Computed values

| formula | space group | functional | remark | bulk-to-shear modulus ratio | compressional wave velocity [km/s] | transverse wave speed cT [km/s] | mean sound velocity vm [km/s] | Debye characteristic temperature [K] | amorphous limit of the lattice thermal conductivity [W/(m·K)] |
|---|---|---|---|---|---|---|---|---|---|
| Ti3Ni3N | Fd-3m | r2SCAN meta-GGA | metallic, and in good metals electrons carry most of the heat | 1.95 | 7.34 | 4.05 | 4.51 | 591 | 1.7 |
| triclinic Cu2Zn3(AsO4)4 | P1, triclinic | r2SCAN meta-GGA | - | 1.78 | 4.30 | 2.44 | 2.71 | 348 | 0.95 |